Calculated properties

When a Ti atom (bonded to 4 Br, and to N of the surface) of intact adsorbed TiBr4 on clean TiN(100) surface (coverage 0.86 per nm²) is calculated with RPBE ΔSCF on r2SCAN+rVV10 geometries (remark: its lab check passed, but had no case like this; its calibration, in a metal, may not carry over; less sure for a transition metal in a compound), the EB(Ti 2p3/2) (EF = 0, calibrated to one experimental line) is 454.71 eV. We ran DD-PBE0 on HSE06 geometries on N on O's site in bixbyite In2O3 [Ia-3] (charge +2, spin 1/2, about C1 symmetry, nucleus: In with 5 O at 2.11 to 2.23 Å and 1 N at 2.32 Å, 2.32 Å from the atom with the most spin) and found that its quadrupolar coupling constant CQ of ¹¹⁵In is 147 MHz and its integrated spin magnetization in the atom's Voronoi volume is -0.001 electrons. We ran TASK on r2SCAN geometries on Zn2SnO4 (P4122) with Al on 12.5% of the Zn sites (3.1×10²¹ cm⁻³) (periodic array of neutral dopants, site beside 6 O, at the undoped r2SCAN lattice, no spin-orbit coupling) (remark: the same calculation in HSE06 missed its lab check) and found that its BM shift (undoped host, RBA, same electron density n) is 1.800 eV, its m*e,opt of the undoped host in the RBA at matched carrier density is 0.619 m₀ and its unscreened plasma energy Ep for an equal density of conduction electrons in the frozen band structure of the undoped crystal is 2.62 eV. When a free-standing 0.87 nm diameter [110] nanowire of Ni [Fm-3m] (14 atoms per repeat) is calculated with GGA-PBEsol (remark: not checked against measurements), the formation energy per atom relative to the parent bulk crystal at 0 K is 0.794 eV per atom and the excess energy per unit nominal surface area at 0 K is 2.66 J/m2.